Calculated properties

ABC-type thermal ALD of Ir on Ir(111) (A = Ir(CH₂CHCH₂)(CO)₃, B = O₂, C = CH₃OH) (doses: 10 Pa for 2 s then 100 Pa for 10 s then 100 Pa for 10 s, with 5 s purges) was studied in a mean-field microkinetic model on rev-vdW-DF2 (worse than guessing on published processes) (remark: this model missed its lab check; the model has no sink for the precursor's carbon, so any that stays limits growth; by-products leave only because the model's crowding weakens their binding; unlimited, CVD-like growth from an endless supply of gas, with solid C favoured), where its net areal density of Ir atoms added per cycle at 100 °C equals 3.0 atoms/nm², its net areal density of Ir atoms added per cycle at 200 °C equals 35 atoms/nm² and its net areal density of Ir atoms added per cycle at 300 °C equals 16 atoms/nm².